First-principles data

According to PBEsol, strontium indium cadmium chloride (SrIn2CdCl6) in #146 has a m_e* of 0.93 mₑ.

At the evGW@r2SCAN level, LiAs3O8 in #12 (+3% equibiaxial strain in (001), other strain components zero) shows a calculated band-gap energy of 4.41 eV.